First-principles data

| formula | symmetry | system | theory | remark | surface energy [J/m2] |
|---|---|---|---|---|---|
| ScRh₄(110) surface | I4/m, #87 | 12.9 Å slab | SCAN+rVV10 | doubtful: it includes the strain energy of another functional's geometry | 2.99 |
| beta-FeB(001) surface | Pnma, #62 | 7.9 Å slab | PBEsol | - | 3.29 |